Computed values

compound	space group	case	functional	result
Ti3Mo5	P4/mmm	+2.4% biaxial strain in the (110) plane	EAM (force field)	E(ε) − E(0) 18.06 meV/atom; average in-plane stress (tensile positive) 7.074 GPa
cubic GaN	-	-2.4% uniaxial strain along [110]	GGA-PBEsol	E(ε) − E(0) 6.421 meV/atom; applied uniaxial stress (σ > 0 for tension) -6.979 GPa
Au8In2SnPbSb4	Cmmm, #65	+3% shear strain between [100] and [010]	MACE-MPA-0 (machine-learned potential)	E(ε) − E(0) 0.138 meV/atom; shear stress 0.061 GPa
SrMgZnF6	P312, #149	+0.5% biaxial strain in the (0001) plane	PET-MAD-S 1.6+D3(BJ) (machine-learned potential)	E(ε) − E(0) 0.234 meV/atom; average in-plane stress (tensile positive) 0.547 GPa
alpha-As	-	+2.4% biaxial strain in the (0001) plane	r2SCAN+rVV10	E(ε) − E(0) 10.83 meV/atom; average in-plane stress (tensile positive) 3.340 GPa
Ga3B3As4Sb2	P3m1, #156	-3.6% biaxial strain in the (0001) plane	PET-MAD-S 1.6 (machine-learned potential)	E(ε) − E(0) 27.82 meV/atom; average in-plane stress (tensile positive) -6.641 GPa
HgZn3S3Te	R3m	-1.6% biaxial strain in the (0001) plane	r²SCAN	E(ε) − E(0) 4.485 meV/atom; average in-plane stress (tensile positive) -1.930 GPa
BaSi7P10	P1	-1.6% biaxial strain in the (001) plane	PET-OMat-S (machine-learned potential)	E(ε) − E(0) 4.448 meV/atom; average in-plane stress (tensile positive) -2.191 GPa
GaAl2PAs2	Imm2	-2% biaxial strain in the (100) plane	PET-OMat-S+D3(BJ) (machine-learned potential)	E(ε) − E(0) 8.408 meV/atom; average in-plane stress (tensile positive) -3.124 GPa
Ge2S3H2	R-3, #148	+0.75% biaxial strain in the (0001) plane	rev-vdW-DF2	E(ε) − E(0) 0.008 meV/atom; average in-plane stress (tensile positive) 0.103 GPa
ordered Zr0.5Ti0.5Si2	P-1, #2	+3% shear strain between [100] and [010]	PET-OMAD-S (machine-learned potential)	E(ε) − E(0) 2.982 meV/atom; shear stress 2.070 GPa
MgPb3Sn2Se6	P3m1, #156	+2% uniaxial strain along [11-20], other dimensions held	r²SCAN	E(ε) − E(0) 2.886 meV/atom; applied uniaxial stress (σ > 0 for tension) 1.666 GPa